First-principles data

## AgAuGeSe3 in Cc, temperature: 600, bands: hse06, carriers: electrons, doping: 19
strained cells' levels (r2SCAN, without spin-orbit coupling) results
conduction-band deformation potential: 2.5 eV

## TlInSe2 in I4/mcm
strained cells' levels (r2SCAN, without spin-orbit coupling) results
conduction-band deformation potential: 4.1 eV

## CuAu2TaTe4 in P-42c
strained cells' levels (r2SCAN, without spin-orbit coupling) results
conduction-band deformation potential: 2.2 eV

## Sr3PtAs2 in R-3c, temperature: 600, bands: hse06, carriers: electrons, doping: 19
strained cells' levels (r2SCAN, without spin-orbit coupling) results
conduction-band deformation potential: 1.9 eV

## Au2SbAsTe2 in Cc, temperature: 600, bands: hse06, carriers: electrons, doping: 19
strained cells' levels (r2SCAN, without spin-orbit coupling) results
conduction-band deformation potential: 2.2 eV

## Cu2MgIn2S5 in Cm
strained cells' levels (r2SCAN, without spin-orbit coupling) results
conduction-band deformation potential: 4.2 eV

## K2PbUO6 in Fm-3m, temperature: 900, bands: hse06, carriers: electrons, doping: 19
strained cells' levels (r2SCAN, without spin-orbit coupling) results
conduction-band deformation potential: 2.3 eV

## AgCuMgGeTe4 in I-4, temperature: 900, bands: hse06, carriers: electrons, doping: 19
strained cells' levels (r2SCAN, without spin-orbit coupling) results
conduction-band deformation potential: 3.0 eV

## β-V2O5, temperature: 900, bands: hse06, carriers: electrons, doping: 19
strained cells' levels (r2SCAN, without spin-orbit coupling) results
conduction-band deformation potential: 0.9 eV

## Hg2W3MoSe6S2 in R-3m
strained cells' levels (r2SCAN, without spin-orbit coupling) results
conduction-band deformation potential: 0.9 eV

## InGeAsSe in R3m, temperature: 300, bands: hse06, carriers: electrons, doping: 19
strained cells' levels (r2SCAN, without spin-orbit coupling) results
conduction-band deformation potential: 2.5 eV

## scheelite-type RbTcO4, temperature: 900, bands: hse06, carriers: electrons, doping: 19
strained cells' levels (r2SCAN, without spin-orbit coupling) results
conduction-band deformation potential: 0.8 eV

## Sr2Sn in Pnma, temperature: 600, bands: hse06, carriers: electrons, doping: 19
strained cells' levels (r2SCAN, without spin-orbit coupling) results
conduction-band deformation potential: 2.3 eV

## BiRhSe in P213, temperature: 600, bands: hse06, carriers: electrons, doping: 19
strained cells' levels (r2SCAN, without spin-orbit coupling) results
conduction-band deformation potential: 3.2 eV

## KGeSb in P63mc, temperature: 300, bands: hse06, carriers: electrons, doping: 19
strained cells' levels (r2SCAN, without spin-orbit coupling) results
conduction-band deformation potential: 3.3 eV

## KPbLaSn2Te5 in R3m, temperature: 600, bands: hse06, carriers: electrons, doping: 19
strained cells' levels (r2SCAN, without spin-orbit coupling) results
conduction-band deformation potential: 3.3 eV

## PdBr2 in Pnnm, temperature: 600, bands: hse06, carriers: electrons, doping: 19
strained cells' levels (r2SCAN, without spin-orbit coupling) results
conduction-band deformation potential: 0.5 eV

## CaMo2O4 in P-1, temperature: 900, bands: hse06, carriers: electrons, doping: 19
strained cells' levels (r2SCAN, without spin-orbit coupling) results
conduction-band deformation potential: 1.7 eV

## BaSnGeAs2 in P42mc, temperature: 300, bands: hse06, carriers: electrons, doping: 19
strained cells' levels (r2SCAN, without spin-orbit coupling) results
conduction-band deformation potential: 1.0 eV

## Li2CdCl4 in P4122, temperature: 600, bands: hse06, carriers: electrons, doping: 19
strained cells' levels (r2SCAN, without spin-orbit coupling) results
conduction-band deformation potential: 1.7 eV

## TlCuZrSe3 in Cmcm, temperature: 600, bands: hse06, carriers: electrons, doping: 19
strained cells' levels (r2SCAN, without spin-orbit coupling) results
conduction-band deformation potential: 1.4 eV

## Sr3SnI2 in Fddd
strained cells' levels (r2SCAN, without spin-orbit coupling) results
conduction-band deformation potential: 3.1 eV

## AgMg2InSe4 in Cm
strained cells' levels (r2SCAN, without spin-orbit coupling) results
conduction-band deformation potential: 2.8 eV

## Ag2In2Te3S in C2
strained cells' levels (r2SCAN, without spin-orbit coupling) results
conduction-band deformation potential: 5.0 eV

## YCo4Sn3Sb9 in R3, temperature: 300, bands: hse06, carriers: electrons, doping: 19
strained cells' levels (r2SCAN, without spin-orbit coupling) results
conduction-band deformation potential: 1.4 eV

## GeSbTe in P3m1, temperature: 300, bands: hse06, carriers: electrons, doping: 19
strained cells' levels (r2SCAN, without spin-orbit coupling) results
conduction-band deformation potential: 3.5 eV

## BaMg2Bi2 in Pnma, temperature: 600, bands: hse06, carriers: electrons, doping: 19
strained cells' levels (r2SCAN, without spin-orbit coupling) results
conduction-band deformation potential: 2.7 eV

## Ag2MgGeTe4 in Pc
strained cells' levels (r2SCAN, without spin-orbit coupling) results
conduction-band deformation potential: 3.6 eV

## zinc-blende GaAs, temperature: 300, bands: hse06, carriers: electrons, doping: 18
strained cells' levels (r2SCAN, without spin-orbit coupling) results
conduction-band deformation potential: 9.1 eV

## CuHg2AlTe4 in Pmn21
strained cells' levels (r2SCAN, without spin-orbit coupling) results
conduction-band deformation potential: 6.2 eV

## BaAc2ZnTe5 in I4/mcm, temperature: 900, bands: hse06, carriers: electrons, doping: 19
strained cells' levels (r2SCAN, without spin-orbit coupling) results
conduction-band deformation potential: 2.1 eV

## Be3N2 in R3m, temperature: 300, bands: hse06, carriers: electrons, doping: 19
strained cells' levels (r2SCAN, without spin-orbit coupling) results
conduction-band deformation potential: 2.0 eV